Calculated properties

B2 La1 Pd7 (P-6m2) by r²SCAN -> magnetization M 0.00 μB per atom
V-phase Nb4Ni4Si7 by r²SCAN -> magnetization M 0.00 μB per atom
O5 Sb2 Si1 (C2/c) by PBEsol -> magnetization M 0.00 μB per atom
SnS (Pnma) by vdW-DF-cx -> magnetization M 0.00 μB per atom
C1 Cl4 Zr3 (P3m1) by vdW-DF3-opt2 -> magnetization M 0.00 μB per atom
K2 Li1 Nb1 O4 (P2_1) by r²SCAN -> magnetization M 0.00 μB per atom
Bi4 K5 (C2/m) by r2SCAN+rVV10 -> magnetization M 0.00 μB per atom
As5 Sb3 Si4 Zn4 (P1) by r²SCAN -> magnetization M 0.00 μB per atom
LiCuIn2O4 (P-3m1) by r²SCAN -> magnetization M 0.00 μB per atom
K2 O6 Re1 Sc1 (Fm-3m) by r²SCAN -> magnetization M 0.00 μB per atom
Sr2BN2(N3) (C2/m) by HSE06 -> magnetization M 0.00 μB per atom
Cr1 I1 Se1 (P4_2/mmc) by r2SCAN+rVV10 -> magnetization M 1.00 μB per atom
H1 Nb1 S2 (R3m) by rev-vdW-DF2 -> magnetization M 0.00 μB per atom
ilmenite magnesium metastannate by r²SCAN -> magnetization M 0.00 μB per atom
Ru3 Si1 Zr2 (R-3m) by r²SCAN -> magnetization M 0.00 μB per atom
Hg1 K2 O7 P2 (C2/c) by r²SCAN -> magnetization M 0.00 μB per atom